[rev-vdW-DF2//r2SCAN+rVV10] bare TiN(100) surface, reaction MoCp2H2 → C10H11Mo* + H* (by C-H scission, with the H going to the surface's N; MoCp2H2 = bis(cyclopentadienyl)dihydridomolybdenum), 1.16 nm² supercell (remark: not checked against measurements): energy change of reaction from isolated reactants to adsorbed products = -0.74 eV
[RPBE//rev-vdW-DF2] step in which adsorbed CH2C(C)CH2 and adsorbed O react to give adsorbed CH2C(C)CH and adsorbed OH on Ru(10-11) (remark: not checked against measurements): ΔEr (each adsorbed species calculated separately) = 0.61 eV
[RPBE//rev-vdW-DF2] reaction Mo(C6H6)* + O* → Mo* + cyclo[CH(O)CHCHCHCHCH]* on Mo(110) (remark: this method puts whole depositions too far uphill): ΔEr (each adsorbed species calculated separately) = 1.82 eV
[rev-vdW-DF2//r2SCAN+rVV10] amorphous SiO2 with 4.1 OH per nm², reaction O-H* + Ru(EtCp)(dmpd) → O-Ru(EtCp)* + Hdmpd (Ru(EtCp)(dmpd) = (2,4-dimethylpentadienyl)(ethylcyclopentadienyl)ruthenium) at a full inhibitor layer of (dimethylamino)trimethylsilane (bound by SiMe3(NMe2) + H* → SiC3H9* + C2H7N; 2.8 per nm²), 1.45 nm² cell (remark: not checked against measurements; one patch of a glass that a learned potential made; the slab has a lower form): energy change of reaction from isolated reactants to adsorbed products = 1.84 eV, ΔE_rxn (separated reactants → separated products) = 1.57 eV
[r2SCAN+rVV10//rev-vdW-DF2] decomposition of surface-bound SiHF to SiH* and F* on Ru/Si-terminated CsCl-type RuSi (110) (remark: not checked against measurements): ΔEr (each adsorbed species calculated separately) = 0.80 eV
[r2SCAN+rVV10//rev-vdW-DF2] CHCHC* → CHC* + CH* on Rh(111) precovered with 4.0 N atoms/nm², surface cell area 1.01 nm² (remark: not checked against measurements; the slab's lower magnetic state isn't used): ΔEr (each adsorbed species calculated separately) = 0.21 eV
[optB88-vdW//rev-vdW-DF2] the reaction cyclo[CH(O)CHCH2CHCHCH]* + O* → cyclo[CH(O)CHCHCHCHCH]* + OH* on Ir(111) (remark: not checked against measurements): ΔEr (each adsorbed species calculated separately) = 0.02 eV
[optB88-vdW//rev-vdW-DF2] the reaction Ti(N(CH3)2)Cl2* → Ti(N(CH3)2)Cl* + Cl* on Al-terminated Al3Ti(110) (remark: this method puts whole depositions too far uphill; the program warned about an electronic state): ΔEr (each adsorbed species calculated separately) = 0.39 eV
[r2SCAN+rVV10] otherwise H-covered Si(001)-2×1, strained by +3.0% in its plane, reaction Cl* + H* → HCl(g) (recombinative desorption) at neighbouring atoms of two dimers in one row (Si-Cl and Si-H), 2.51 nm² cell (remark: not checked against measurements): E_rxn to fully separated products = 3.11 eV, ΔE(ads. products), pre-desorption reaction energy = 2.90 eV, energy of desorption of the gaseous product = 0.21 eV
[ωB97M-V//r2SCAN+rVV10] a-HfO2 with a surface OH coverage of 6.7 per nm², reaction O-H* + HfCpCl3 → O-Hf(C5H5)Cl2* + HCl (HfCpCl3 = trichloro(cyclopentadienyl)hafnium), 1.19 nm² supercell (remark: not checked against measurements; one patch of a glass that a learned potential made): ΔE_rxn (separated reactants → separated products) = -1.18 eV
[RPBE//r2SCAN+rVV10] otherwise clean Si(001)-2×1, with its top layer of Ge, reaction CH(CH3)2* → H* + C3H6(g) (β-hydride elimination; the group's β H atom goes to a surface Ge atom that is two bonds from its site) at the two atoms of one dimer (Ge-CH(CH3)2 and Ge-H), 2.36 nm² supercell (remark: not checked against measurements; a state with two lone dangling bonds may have a lower, spin-polarized form): energy of the separated products relative to the initial state = 1.30 eV, reaction energy (to the adsorbed products, before desorption) = 1.12 eV, volatile by-product desorption energy = 0.18 eV
[r2SCAN+rVV10] bare Co(0001), reaction Ti(NMe2)4 → C8H23N4Ti* + H* (by C-H scission; Ti(NMe2)4 = tetrakis(dimethylamido)titanium), 0.84 nm² cell (remark: not checked against measurements): energy change of reaction from isolated reactants to adsorbed products = -2.56 eV
[r2SCAN+rVV10] AlN(10-10), with one NH2 on each top Al and one H on each top N, reaction N-H* + AlMe3 → N-AlMe2* + CH4 (first ligand exchange), 0.93 nm² cell (remark: not checked against measurements; other bonds change too): ΔE_rxn from the separated reactants to the separated products = -1.27 eV, reaction energy to the adsorbed product state, referenced to the separated reactants, before desorption = -1.21 eV
[r2SCAN+rVV10//rev-vdW-DF2] the reaction CH3CH* → CH2CH* + H* on Si-terminated hexagonal MoSi2(10-11) (remark: not checked against measurements): ΔEr (each adsorbed species calculated separately) = 0.03 eV
[optB88-vdW//rev-vdW-DF2] *WOF4 → *WOF3 + *F over W(110) (remark: this method puts whole depositions too far uphill): ΔEr (each adsorbed species calculated separately) = -0.76 eV